Simulation summary

| Crystal | Symmetry | Case | Method | Remark | Result |
|---|---|---|---|---|---|
| Co4MnY | F-43m, no. 216 | v_Co^{0}, 24-atom cell | r²SCAN | doubtful | net spin moment of the cell 38.3 μB |
| K3LiIrO4 | C2/c | neutral K vacancy (4-fold site), 36-atom cell | BEEF-vdW | - | net spin moment of the cell 11 μB; largest spin moment on one atom 1.538 μB |
| Al5InSb6 | P3m1, no. 156 | v_Al^{0} (site 1 of 5), 48-atom cell | TASK | doubtful | net spin moment of the cell 1.022 μB |
| GaAlCl4 | P21/c | S substituting for Cl (site 2 of 4), 1 in 16 | r2SCAN+rVV10 | - | net spin moment of the cell 1 μB |